{"formula": "NiFeNbAs", "sg": "R3m, no. 160", "xc": "r2SCAN+rVV10", "magnetic moment per atom [μ_B/atom]": 0.0}
{"formula": "AlAgCo6", "sg": "R-3m, no. 166", "xc": "r2SCAN", "magnetic moment per atom [μ_B/atom]": 1.4}
{"formula": "VHfO4", "sg": "I4_1/a, no. 88", "xc": "r2SCAN", "magnetic moment per atom [μ_B/atom]": 0.2}
{"formula": "MgV4Pd2", "sg": "I4/mmm", "xc": "r2SCAN+rVV10", "magnetic moment per atom [μ_B/atom]": 0.0}
{"formula": "ScSb3S6", "sg": "P4/mmm, no. 123", "xc": "r2SCAN+rVV10", "magnetic moment per atom [μ_B/atom]": 0.0}
{"formula": "WRu2O7", "sg": "P-1, no. 2", "xc": "r2SCAN+rVV10", "magnetic moment per atom [μ_B/atom]": 0.2}
{"formula": "AuPtAgO2", "sg": "P3m1, no. 156", "xc": "r2SCAN", "magnetic moment per atom [μ_B/atom]": 0.0}
{"formula": "Sr2FeCrO5", "sg": "P63/mmc", "xc": "r2SCAN+U", "magnetic moment per atom [μ_B/atom]": 0.0}
{"formula": "NiTi5N", "sg": "Pnma, no. 62", "xc": "r2SCAN", "magnetic moment per atom [μ_B/atom]": 0.0}
{"formula": "Rb3Cd4P2F5", "sg": "I4/mmm", "xc": "r2SCAN", "magnetic moment per atom [μ_B/atom]": 0.0}
{"formula": "ScMnInBi3", "sg": "P2", "xc": "r2SCAN+rVV10", "magnetic moment per atom [μ_B/atom]": 0.6}
{"formula": "PdTiO4", "sg": "I-4m2", "xc": "r2SCANh", "magnetic moment per atom [μ_B/atom]": 0.0}
{"formula": "NaBe3AlC2H2", "sg": "P6_3mc, no. 186", "xc": "r2SCAN", "magnetic moment per atom [μ_B/atom]": 0.0}
{"formula": "ZrMo2O8", "sg": "C2/m", "xc": "r2SCAN+rVV10", "magnetic moment per atom [μ_B/atom]": 0.0}
{"formula": "Bi2TlRb2F10", "sg": "Pmmm, no. 47", "xc": "r2SCAN", "magnetic moment per atom [μ_B/atom]": 0.0}
{"formula": "NbScOSe3", "sg": "Pnma, no. 62", "xc": "r2SCAN+rVV10", "magnetic moment per atom [μ_B/atom]": 0.0}
{"formula": "AlMo2C MAX phase", "xc": "r2SCAN", "magnetic moment per atom [μ_B/atom]": 0.0}
{"formula": "SrFeAsO", "sg": "P21/m", "xc": "r2SCAN", "magnetic moment per atom [μ_B/atom]": 0.0}
{"formula": "IrY2O5", "sg": "P-4m2, no. 115", "xc": "r2SCAN", "remark": "the magnetic order is undecided", "magnetic moment per atom [μ_B/atom]": 0.1}
{"formula": "Mn12As3PTe6", "sg": "Cm, no. 8", "xc": "r2SCAN+rVV10", "magnetic moment per atom [μ_B/atom]": 0.0}
{"formula": "Ga4Fe10V5Ge", "sg": "I4/m, no. 87", "xc": "r2SCAN", "magnetic moment per atom [μ_B/atom]": 0.0}
{"formula": "Sn2Fe6C", "sg": "P-3m1, no. 164", "xc": "r2SCAN", "magnetic moment per atom [μ_B/atom]": 0.0}
{"formula": "CuWSi", "sg": "Pnma, no. 62", "xc": "r2SCAN", "magnetic moment per atom [μ_B/atom]": 0.0}
{"formula": "C14H6N6Se", "sg": "P1, no. 1", "xc": "r2SCAN+D4", "magnetic moment per atom [μ_B/atom]": 0.0}